Simulation summary

hybrid DFT (HSE06) predicts that KMnI3 [P6_3/mmc, #194] has a computed band gap of 3.74 eV.